1. Cd2Hg2SeSTe2 (space group Pmm2), 1/1 SL: DFT-PBEsol mean distance from Se to its 4 nearest neighbours 2.677 Å
2. Cd2Hg2S2TeSe (space group Pm), 1/1 SL: DFT-PBE mean distance from Se to its 4 nearest neighbours 2.707 Å, mean distance from Te to its 4 nearest neighbours 2.809 Å